compound & system & functional & remark & log10 of the uptake rate on H-terminated Si normalized to that on SiO$_{2}$ at 400 °C & log10 of the uptake rate on H-terminated Si normalized to that on SiO$_{2}$ at 500 °C & log10 of the uptake rate on H-terminated Si normalized to that on SiO$_{2}$ at 600 °C \\
\hline
(2×1)-reconstructed Si(100) with each dimer atom capped by a single H compared with amorphous SiO$_{2}$ bearing 4.1 OH/nm² & initial uptake of Si2H6 with no inhibitor, precursor gas at 10 Pa & transition-state theory on ωB97M-V//r2SCAN+rVV10 (no better than guessing on published processes) & r2SCAN+rVV10 missed its lab check on sticking probabilities; first steps on ideal surfaces, not a film's selectivity; one patch of a glass that a learned potential made; the slab has a lower form; this approach missed its lab check on selectivity & -4.0 & -3.2 & -2.7 \\